Compound; Symmetry; System; Method; Remark; Thermoelectric power at 300 K and a carrier density of 1e+18 cm⁻³ [μV K⁻¹]; Thermoelectric power at 300 K and a carrier density of 1e+19 cm⁻³ [μV K⁻¹]; Thermoelectric power at 300 K and a carrier density of 1e+20 cm⁻³ [μV K⁻¹]; Thermoelectric power at 300 K and a carrier density of 1e+21 cm⁻³ [μV K⁻¹]
tetragonal FeAl3; P4_2/mnm; hole carriers; HSE06+SOC; -; 478; 282; 108; 28
half-Heusler LiInSn; -; n-type conduction; r²SCAN+SOC; The undoped crystal's own electrons and holes change the coefficient by 10 μV/K or more up to 10²⁰ per cm³ at 300 K, up to 10²⁰ at 600 K and up to 10²⁰ at 900 K, and the second set's often at heavier doping and lower temperature too. Those values hang on the overlap, and on giving electrons and holes the same relaxation time. r2SCAN can close a real gap. HSE06 gives these bands no gap; -20; -21; -29; -32